FeCuPr2O6 (P2_1/c, no. 14) by r²SCAN+U+rVV10 => mass per unit volume 7.11 g/cm^3, decomposition energy (negative if stable) -10 meV/atom
C15 LaRu2 (Fd-3m) by GGA-PBEsol => mass per unit volume 10.32 g/cm^3, decomposition energy (negative if stable) 52 meV/atom, DOS at EF 1.27 per eV per atom
Ba8Sb4H2O (I4/mmm, no. 139) by r²SCAN => mass per unit volume 5.16 g/cm^3, decomposition energy (negative if stable) 6 meV/atom, cohesive energy 3.68 eV/atom
Mn2InGe (I4mm) by r²SCAN => mass per unit volume 6.94 g/cm^3, decomposition energy (negative if stable) 102 meV/atom, cohesive energy 3.23 eV/atom, DOS at EF 0.28 per eV per atom
In4AsP3 (Amm2) by r²SCAN => mass per unit volume 4.93 g/cm^3, decomposition energy (negative if stable) 5 meV/atom, cohesive energy 3.20 eV/atom
Ni4Au2Si7 (C2/m) by r²SCAN => mass per unit volume 7.65 g/cm^3, decomposition energy (negative if stable) -3 meV/atom, cohesive energy 4.81 eV/atom, DOS at EF 0.14 per eV per atom
Al2CoMn (P4/mmm, no. 123) by r²SCAN => mass per unit volume 5.63 g/cm^3, decomposition energy (negative if stable) 20 meV/atom, cohesive energy 4.19 eV/atom, DOS at EF 0.33 per eV per atom
ZrV3O9 (Cc) by r²SCAN+U => mass per unit volume 2.92 g/cm^3, decomposition energy (negative if stable) 49 meV/atom
C15 Zn2Zr, spin-paired calculation by r²SCAN => mass per unit volume 7.45 g/cm^3, cohesive energy 3.20 eV/atom, DOS at EF 1.442 per eV per atom; vs observed: Zn2Zr (cubic, Fd-3m): density 7.16 g/cm³
Ti5Ge3 (P6_3/mcm, no. 193) by r²SCAN => mass per unit volume 5.92 g/cm^3, decomposition energy (negative if stable) -44 meV/atom, cohesive energy 5.13 eV/atom, DOS at EF 0.55 per eV per atom
Bi2InSe4I (Cmcm) by r²SCAN+rVV10 => mass per unit volume 6.84 g/cm^3, decomposition energy (negative if stable) 8 meV/atom, cohesive energy 3.03 eV/atom
Ti2Sr3O6 (I4/mmm, no. 139) by r²SCAN => mass per unit volume 4.92 g/cm^3, decomposition energy (negative if stable) 49 meV/atom, cohesive energy 6.04 eV/atom, DOS at EF 0.27 per eV per atom
Th4BS3 (Cmmm, no. 65) by r²SCAN => mass per unit volume 9.16 g/cm^3, decomposition energy (negative if stable) 3 meV/atom, cohesive energy 6.51 eV/atom, DOS at EF 0.53 per eV per atom
Tl2Sr(CO3)2 (R-3m) by r²SCAN => mass per unit volume 5.83 g/cm^3, decomposition energy (negative if stable) 30 meV/atom, cohesive energy 5.23 eV/atom
Ru3CoCa2B4 (P-4m2, no. 115) by r²SCAN => mass per unit volume 5.44 g/cm^3, decomposition energy (negative if stable) 27 meV/atom, cohesive energy 5.62 eV/atom, DOS at EF 0.34 per eV per atom
Rh3TbB2 (P6/mmm, no. 191), spin-paired calculation by r²SCAN => mass per unit volume 10.35 g/cm^3, DOS at EF 0.358 per eV per atom